First-principles data

Task: estimate the r²SCAN+rVV10 with HSE06 band edges result for a V_Y center in Te3Y2 (space group R-3m) (remark: further charges may be stable).
Answer: (2-/1+) charge transition level above the VBM 0.62 eV, (2-/1+) charge transition level below the CBM 0.89 eV, (3-/2-) charge transition level above the VBM 1.01 eV and (3-/2-) charge transition level below the CBM 0.50 eV

Q: What does hybrid DFT (HSE06) give for a (0001)-oriented surface of F6KNaTh (space group P-3) (K termination above 3 F, from the bulk band edges)?
A: The E_vac − E_CBM is -0.5 eV.